Calculated properties

| Formula | Space group | Case | Functional | Density of states within about 0.4 eV of the Fermi level [states/eV per atom] |
|---|---|---|---|---|
| tetragonal ordered Hf0.5Ti0.5Ga2 | I-4m2, No. 119 | - | PBE | 0.389 |
| tetragonal RuIrO4 | P-42_1m, No. 113 | neutral O vacancy defect (next to 1 Ir and 2 Ru), periodic cell with 24 atoms | PBEsol | 0.563 |